First-principles data

formula & space group & case & method & result & measured \\
\hline
Sn2AsBr & Pmn2_1 & isolated sheet, 1 layer & DFT-LDA & electron affinity χ 4.87 eV & - \\
niobium & - & (111) facet, 5.6 Å film & r2SCAN meta-GGA & WF 3.58 eV & work function 4.36 eV (bcc, single crystal, (111) face) \\